formula; symmetry; case; functional; calculated E_gap [eV]
ZnCu2SiS2Se2; Fmm2; at 2 GPa; hybrid DFT (HSE06); 2.07